Simulation summary

Formula; Symmetry; Theory; Number of electrons outside the atoms per formula unit
Sc12Co6Ga; Im-3; DFT-r2SCAN; 1.17